[r2SCAN+rVV10] (101) surface of α-cristobalite SiO2 with 4.9 Q³ silanols/nm², band of the bend of OH bonded to Si (mixed with the motion of the slab's own bonds; 2 modes per cell) at the reacting site after the step O-MoCl4* + BEt3 → O-MoEtCl3* + BEt2Cl (earlier: MoCl5 binds at O-H and loses Cl as HCl), slab model with a cell area of 1.6 nm² (remark: not checked against measurements; the product may have lower forms; less sure, as it couples to atoms that were held): IIR per cell (E ⊥ surface) = 49 km/mol